Simulation summary

Task: estimate the rev-vdW-DF2//r2SCAN+rVV10 result for the reaction O-Hf(NEt2)3* → O-Hf(NEt2)(NEtCHMe)* + HNEt2 (hydrogen transfer between ligands; following O-H* + Hf(NEt2)4 → O-Hf(NEt2)3* + HNEt2; the grafted Hf is bonded to one O and one OH of the surface) on α-cristobalite SiO2(101) terminated by 4.9 non-geminal single silanol groups per nm² (cell cross-section 1.63 nm² parallel to the surface) (remark: not checked against measurements; other bonds change too).
Answer: backward barrier from the adsorbed products 0.72 eV and energetic span of the reaction path, desorption included (largest rise from any state to a later one) 1.77 eV